Computed values

SiC (P63mc), Cr on Si's site at the C core of the basal 90° Shockley partial, 4H polytype, Burgers vector 1/3⟨1-100⟩, line along ⟨11-20⟩, glide plane (0001), core structure: glide set, with the single-period reconstruction, one defect per 12.3 Å of line | r2SCAN meta-GGA | shortest bond length of Cr at the dislocation core in the 0 charge state: 1.86 Å | Löwdin Q(Cr), core site, charge state 0: 1.08 e | m_Hirshfeld(Cr) at the dislocation core, q = 0: 2.00 Bohr magnetons | distance from the dislocation core center to the most stable site, q = 0: 1.5 Å | excess Voronoi volume, in the undecorated dislocation core, of the lowest-energy site for defect charge 0: 2.7 %